Simulation summary

H3O⁺-mediated Ga–O bond hydrolysis in Ga(OH)F(H2O)–OGa(OH)2(H2O) (Ga2O3 cluster model) in aqueous solution, 3 further explicit waters, etchant at 1 mol/L, hydrolysis
functional: ωB97M-V/C-PCM//B3LYP-D4
remark: this method missed its lab check; the metal has fewer neighbors than in many solids, so may react far more easily than its film; the metal may hold too few waters; ωB97M-V's barriers on metals are below measured ones; forms with a further bridge, which can be much lower, were left out
ΔG‡ at 25 °C (maximum rise in G from the reactants or any prior minimum): 40.7 kJ/mol
log10 of the Eyring rate constant per bond (s⁻¹) at 25 °C and 1 M etchant: 5.7

the aqueous cleavage of the Si-O bond of Si(OH)2F-OSiH3 (a cluster model of SiO2) by water (helped by H2SO4), 3 further explicit waters, etchant at 1 mol/L, its parts already together, associative path
functional: r²SCAN-D4/SMD//B3LYP-D4
remark: this method missed its lab check
ΔG‡ at 25 °C (maximum rise in G from the reactants or any prior minimum): 62.1 kJ/mol
log10 k (Eyring, per bond, k in s⁻¹, 25 °C, 1 M preassociated etchant): 1.9

aqueous Ga-P scission with HF2⁻ as the etching species (Ga(OH)2(H2O)-PH2 cluster for GaP), 3 further explicit waters, etchant at 1 mol/L, a path on which the metal first binds the new group
functional: LC-ωPBE-D3(BJ)/SMD//B3LYP-D4
remark: this method missed its lab check; the metal has fewer neighbors than in many solids, so may react far more easily than its film; the metal may hold too few waters; ωB97M-V's barriers on metals are below measured ones
activation free energy at 25 °C (largest rise from the reactants or any earlier minimum, on or off the pathway): 60.5 kJ/mol
log10 of the Eyring rate constant per bond (s⁻¹) at 25 °C and 1 M etchant: 2.2

aqueous cleavage of the Ga-O bond of Ga(OH)2(H2O)-OSn(OH)3 (a cluster model of an oxide of In, Ga, Zn or Sn, such as IGZO or ITO) by HF2⁻, 3 further explicit waters, etchant at 1 mol/L, a path on which the metal first binds the new group
functional: PBE0-D3(BJ)/SMD//B3LYP-D4
remark: this method missed its lab check; the metal has fewer neighbors than in many solids, so may react far more easily than its film; the metal may hold too few waters; ωB97M-V's barriers on metals are below measured ones; forms with a further bridge, which can be much lower, were left out
ΔG‡ at 25 °C (maximum rise in G from the reactants or any prior minimum): 16.6 kJ/mol
log10 of the Eyring rate constant per bond (s⁻¹) at 25 °C and 1 M etchant: 9.9

Ge–Si bond oxidation in Ge(OH)3-SiH3 (SiGe cluster model) by aqueous H2O2, 3 further explicit waters, etchant at 1 mol/L, multistep oxidation
functional: PBE0-D3(BJ)/SMD//B3LYP-D4
remark: this method missed its lab check; ωB97M-V's barriers for Ge and SiGe are far above those from measured etch rates
ΔG‡ at 25 °C (maximum rise in G from the reactants or any prior minimum): 77.7 kJ/mol
log10 of the Eyring rate constant per bond (s⁻¹) at 25 °C and 1 M etchant: -0.8

cleavage by aqueous HF of the Si–O bond in the PSG cluster model SiF3-OPO(OH)2, 3 further explicit waters, etchant at 1 mol/L, associative path
functional: LC-ωPBE-D3(BJ)/SMD//B3LYP-D4
remark: this method missed its lab check
ΔG‡ at 25 °C (maximum rise in G from the reactants or any prior minimum): 38.7 kJ/mol
log10 of the Eyring rate constant per bond (s⁻¹) at 25 °C and 1 M etchant: 6.0

aqueous-phase acidic hydrolysis of the silicon–nitrogen bond by H3O⁺ in silicon nitride modeled as the Si(NHSiH3)2F-NHSiH3 cluster, 3 further explicit waters, etchant at 1 mol/L, an alternative to the lowest path found, associative path
functional: ωB97M-V/C-PCM//B3LYP-D4
remark: this method missed its lab check; ωB97M-V's Si-N barriers are far below those from measured etch rates
ΔG‡ at 25 °C (maximum rise in G from the reactants or any prior minimum): 45.4 kJ/mol

the aqueous cleavage of the Si-Si bond of Si(SiH3)(OH)F-SiH3 (a cluster model of silicon) by HF2⁻, 3 further explicit waters, etchant at 1 mol/L, associative path
functional: ωB97M-V/SMD//B3LYP-D4
remark: this method missed its lab check
ΔG‡ at 25 °C (maximum rise in G from the reactants or any prior minimum): 51.5 kJ/mol
log10 of the Eyring rate constant per bond (s⁻¹) at 25 °C and 1 M etchant: 3.8
per-bond log_10(k_TST/L mol⁻¹ s⁻¹) at 25 °C in the dilute limit: 3.8

aqueous-phase scission of the silicon–oxygen bond in Si(OSiH3)2Cl-OSiH3 (a molecular model for SiO2) by the F⁻ ion, 3 further explicit waters, etchant at 1 mol/L, associative path
functional: r²SCAN-D4/SMD//B3LYP-D4
remark: this method missed its lab check; a lower path may exist
ΔG‡ at 25 °C (maximum rise in G from the reactants or any prior minimum): 82.3 kJ/mol
log10 of the Eyring rate constant per bond (s⁻¹) at 25 °C and 1 M etchant: -1.6

H3PO4-assisted aqueous Si–N bond hydrolysis at Si(NH2)2-NH in the cyclic silicon nitride cluster model Si(NH2)2NH(SiH2NH), 3 further explicit waters, etchant at 1 mol/L, an alternative to the lowest path found, associative path
functional: ωB97M-V/SMD//B3LYP-D4
remark: this method missed its lab check; ωB97M-V's Si-N barriers are far below those from measured etch rates
ΔG‡ at 25 °C (maximum rise in G from the reactants or any prior minimum): 13.5 kJ/mol

the aqueous cleavage of the Si-N bond of SiF2-NH in the ring SiF2NH(SiH2NH)2 (a cluster model of silicon nitride) by OH⁻, 3 further explicit waters, etchant at 1 mol/L, associative path
functional: ωB97M-V/SMD//B3LYP-D4
remark: this method missed its lab check; ωB97M-V's Si-N barriers are far below those from measured etch rates
ΔG‡ at 25 °C (maximum rise in G from the reactants or any prior minimum): 53.5 kJ/mol
log10 of the Eyring rate constant per bond (s⁻¹) at 25 °C and 1 M etchant: 3.4
per-bond log_10(k_TST/L mol⁻¹ s⁻¹) at 25 °C in the dilute limit: 3.4

the aqueous cleavage of the Si-O bond of Si(OSiH3)2(OH)-OSiH3 (a cluster model of SiO2) by acid hydrolysis with H3O⁺, 3 further explicit waters, etchant at 1 mol/L, associative path
functional: r²SCAN-D4/SMD//B3LYP-D4
remark: this method missed its lab check; probably too high, as the hydronium must stay beside the bond
ΔG‡ at 25 °C (maximum rise in G from the reactants or any prior minimum): 85.0 kJ/mol
log10 of the Eyring rate constant per bond (s⁻¹) at 25 °C and 1 M etchant: -2.1

Si–O bond cleavage in Si(OH)3-OGa(OH)2(H2O) (gallium silicate cluster model) by OH⁻ in aqueous solution, 3 further explicit waters, etchant at 1 mol/L, associative path
functional: PBE0-D3(BJ)/SMD//B3LYP-D4
remark: this method missed its lab check; the metal has fewer neighbors than in many solids, so may react far more easily than its film; the metal may hold too few waters; forms with a further bridge, which can be much lower, were left out
ΔG‡ at 25 °C (maximum rise in G from the reactants or any prior minimum): 102.8 kJ/mol
log10 of the Eyring rate constant per bond (s⁻¹) at 25 °C and 1 M etchant: -5.2

oxidation of Ge(SiH3)2(OH)–SiH3 (SiGe model cluster) at the Ge–Si bond by CH3COOOH(aq), 3 further explicit waters, etchant at 1 mol/L, multistep oxidation
functional: ωB97M-V/C-PCM//B3LYP-D4
remark: this method missed its lab check; the vibrations don't confirm a saddle; ωB97M-V's barriers for Ge and SiGe are far above those from measured etch rates
ΔG‡ at 25 °C (maximum rise in G from the reactants or any prior minimum): 79.9 kJ/mol
log10 of the Eyring rate constant per bond (s⁻¹) at 25 °C and 1 M etchant: -1.2

Ge–H bond scission by OH⁻(aq) in the GeH(GeH3)2-H cluster model of germanium, 6 further explicit waters, etchant at 1 mol/L, an alternative to the lowest path found, direct path with no adduct
functional: ωB97M-V/C-PCM//B3LYP-D4
remark: this method missed its lab check; ωB97M-V's barriers for Ge and SiGe are far above those from measured etch rates
ΔG‡ at 25 °C (maximum rise in G from the reactants or any prior minimum): 133.3 kJ/mol

Si–O bond cleavage in the low-k organosilicate cluster model Si(CH3)(OH)2–OSiH3 by HF with HCl in aqueous solution, 3 further explicit waters, etchant at 1 mol/L, its parts already together, associative path
functional: r²SCAN-D4/SMD//B3LYP-D4
remark: this method missed its lab check
ΔG‡ at 25 °C (maximum rise in G from the reactants or any prior minimum): 59.4 kJ/mol
log10 k (Eyring, per bond, k in s⁻¹, 25 °C, 1 M preassociated etchant): 2.4

the aqueous cleavage of the Si-Si bond of Si(OH)3-SiH2OH (a cluster model of silicon) by water, 3 further explicit waters, in pure water, associative path
functional: ωB97M-V/SMD//B3LYP-D4
remark: this method missed its lab check
ΔG‡ at 25 °C (maximum rise in G from the reactants or any prior minimum): 106.6 kJ/mol
base-10 logarithm of the per-bond Eyring rate (s⁻¹) in neat water at 25 °C: -5.9

H3PO4 attack on SiH3–NHSiH3 (molecular model of hydrogen-rich SiN_x or polysilazane) in water with cleavage of the Si–N bond, 3 further explicit waters, etchant at 1 mol/L, direct path with no adduct
functional: PBE0-D3(BJ)/SMD//B3LYP-D4
remark: this method missed its lab check; ωB97M-V's Si-N barriers are far below those from measured etch rates
ΔG‡ at 25 °C (maximum rise in G from the reactants or any prior minimum): 51.8 kJ/mol
log10 of the Eyring rate constant per bond (s⁻¹) at 25 °C and 1 M etchant: 3.7

the aqueous cleavage of the Sn-O bond of Sn(OH)3-OZn(OH)(H2O)2 (a cluster model of an oxide of In, Ga, Zn or Sn, such as IGZO or ITO) by HCl, 3 further explicit waters, etchant at 1 mol/L, its parts already together, a path on which the metal first binds the new group
functional: PBE0-D3(BJ)/SMD//B3LYP-D4
remark: this method missed its lab check; the metal has fewer neighbors than in many solids, so may react far more easily than its film; the metal may hold too few waters; ωB97M-V's barriers on metals are below measured ones; forms with a further bridge, which can be much lower, were left out
ΔG‡ at 25 °C (maximum rise in G from the reactants or any prior minimum): 58.7 kJ/mol
log10 k (Eyring, per bond, k in s⁻¹, 25 °C, 1 M preassociated etchant): 2.5

In–Sb bond oxidation in In(OH)2(H2O)-SbH2 (InSb cluster model) by aqueous H2O2, 3 further explicit waters, etchant at 1 mol/L, an alternative to the lowest path found, multistep oxidation
functional: ωB97M-V/SMD//B3LYP-D4
remark: this method missed its lab check; probably too high, as this functional overestimates saddles with a long O-O bond; the metal has fewer neighbors than in many solids, so may react far more easily than its film; the metal may hold too few waters; ωB97M-V's barriers on metals are below measured ones
ΔG‡ at 25 °C (maximum rise in G from the reactants or any prior minimum): 123.2 kJ/mol

the aqueous cleavage of the Hf-O bond of Hf(OH)3-OHf(OH)3 (a cluster model of HfO2) by HF2⁻, 1 further explicit water, etchant at 1 mol/L, a path on which the metal first binds the new group
functional: ωB97M-V/C-PCM//B3LYP-D4
remark: this method missed its lab check; the metal has fewer neighbors than in many solids, so may react far more easily than its film; the metal may hold too few waters; with so few waters the separated reactants lie too high, so the etchant seems too reactive; ωB97M-V's barriers on metals are below measured ones; forms with a further bridge, which can be much lower, were left out
ΔG‡ at 25 °C (maximum rise in G from the reactants or any prior minimum): 74.5 kJ/mol
log10 of the Eyring rate constant per bond (s⁻¹) at 25 °C and 1 M etchant: -0.3

hydrolysis of the Si–Ge bond in the SiGe cluster model SiF3-GeH3 by H2O in aqueous solution, 3 further explicit waters, in pure water, associative path
functional: r²SCAN-D4/SMD//B3LYP-D4
remark: this method missed its lab check; ωB97M-V's barriers for Ge and SiGe are far above those from measured etch rates
ΔG‡ at 25 °C (maximum rise in G from the reactants or any prior minimum): 66.3 kJ/mol
base-10 logarithm of the per-bond Eyring rate (s⁻¹) in neat water at 25 °C: 1.2

aqueous cleavage of the B-O bond of B(OH)2-OSi(OH)3 (a cluster model of borosilicate glass) by acetic acid, 3 further explicit waters, etchant at 1 mol/L, associative path
functional: ωB97M-V/C-PCM//B3LYP-D4
remark: this method missed its lab check
ΔG‡ at 25 °C (maximum rise in G from the reactants or any prior minimum): 66.7 kJ/mol
log10 of the Eyring rate constant per bond (s⁻¹) at 25 °C and 1 M etchant: 1.1

the aqueous cleavage of the Si-O bond of SiH(OH)2-OSiH3 (a cluster model of hydrogen silsesquioxane) by HF2⁻, 3 further explicit waters, etchant at 1 mol/L, associative path
functional: PBE0-D3(BJ)/SMD//B3LYP-D4
remark: this method missed its lab check
ΔG‡ at 25 °C (maximum rise in G from the reactants or any prior minimum): 41.4 kJ/mol
log10 of the Eyring rate constant per bond (s⁻¹) at 25 °C and 1 M etchant: 5.5

the aqueous cleavage of the Si-Si bond of Si(SiH3)(PH2)(OH)-SiH3 (a cluster model of silicon with phosphorus) by HF2⁻, 3 further explicit waters, etchant at 1 mol/L, associative path
functional: PBE0-D3(BJ)/SMD//B3LYP-D4
remark: this method missed its lab check
ΔG‡ at 25 °C (maximum rise in G from the reactants or any prior minimum): 80.5 kJ/mol
log10 of the Eyring rate constant per bond (s⁻¹) at 25 °C and 1 M etchant: -1.3

aqueous hydrolysis of the silicon–nitrogen bond by H2O in silicon nitride modeled as the SiF3-NHSiH3 cluster, 3 further explicit waters, in pure water, associative path
functional: ωB97M-V/SMD//B3LYP-D4
remark: this method missed its lab check; ωB97M-V's Si-N barriers are far below those from measured etch rates
ΔG‡ at 25 °C (maximum rise in G from the reactants or any prior minimum): 25.3 kJ/mol
base-10 logarithm of the per-bond Eyring rate (s⁻¹) in neat water at 25 °C: 8.4

aqueous cleavage of the Si-Si bond of Si(BH3⁻)(SiH3)(OH)-SiH3 (a cluster model of silicon with boron) by HF, 3 further explicit waters, etchant at 1 mol/L, direct path with no adduct
functional: LC-ωPBE-D3(BJ)/SMD//B3LYP-D4
remark: this method missed its lab check
ΔG‡ at 25 °C (maximum rise in G from the reactants or any prior minimum): 117.0 kJ/mol
log10 of the Eyring rate constant per bond (s⁻¹) at 25 °C and 1 M etchant: -7.7

aqueous oxidation of the Si-Si bond of SiF-Si across the dimer of a nine-atom cage cut from Si(100) and capped with H (a cluster model of silicon) by HO2⁻, 3 further explicit waters, etchant at 1 mol/L, multistep oxidation
functional: PBE0-D3(BJ)/SMD//B3LYP-D4
remark: this method missed its lab check
activation free energy at 25 °C (largest rise from the reactants or any earlier minimum, on or off the pathway): 44.4 kJ/mol
log10 of the Eyring rate constant per bond (s⁻¹) at 25 °C and 1 M etchant: 5.0

aqueous Si-C bond breaking with water as the reactant (Si(CH2SiH3)2F-CH2SiH3 cluster for SiC or SiCO), 3 further explicit waters, in pure water, associative path
functional: PBE0-D3(BJ)/SMD//B3LYP-D4
remark: this method missed its lab check
ΔG‡ at 25 °C (maximum rise in G from the reactants or any prior minimum): 177.3 kJ/mol
base-10 logarithm of the per-bond Eyring rate (s⁻¹) in neat water at 25 °C: -18.3

aqueous Si-N bond scission in Si(NH2)F2-NH2 (a cluster representing silicon nitride) by HF in the presence of H3O⁺, 3 further explicit waters, etchant at 1 mol/L, its parts already together, associative path
functional: PBE0-D3(BJ)/SMD//B3LYP-D4
remark: this method missed its lab check; ωB97M-V's Si-N barriers are far below those from measured etch rates
ΔG‡ at 25 °C (maximum rise in G from the reactants or any prior minimum): 74.0 kJ/mol
log10 k (Eyring, per bond, k in s⁻¹, 25 °C, 1 M preassociated etchant): -0.2

Si-Si scission by HF2⁻(aq) (Si model cluster: SiF3-SiH3), 3 further explicit waters, etchant at 1 mol/L, associative path
functional: ωB97M-V/C-PCM//B3LYP-D4
remark: this method missed its lab check
ΔG‡ at 25 °C (maximum rise in G from the reactants or any prior minimum): 64.1 kJ/mol
log10 of the Eyring rate constant per bond (s⁻¹) at 25 °C and 1 M etchant: 1.6

aqueous cleavage of the Hf-O bond of Hf(OH)3-OHf(OH)3 (a cluster model of HfO2) by oxalic acid, 3 further explicit waters, etchant at 1 mol/L, a path on which the metal first binds the new group
functional: r²SCAN-D4/SMD//B3LYP-D4
remark: this method missed its lab check; rough, as its top isn't a saddle; the metal has fewer neighbors than in many solids, so may react far more easily than its film; the metal may hold too few waters; ωB97M-V's barriers on metals are below measured ones; forms with a further bridge, which can be much lower, were left out
ΔG‡ at 25 °C (maximum rise in G from the reactants or any prior minimum): 62.5 kJ/mol
log10 of the Eyring rate constant per bond (s⁻¹) at 25 °C and 1 M etchant: 1.8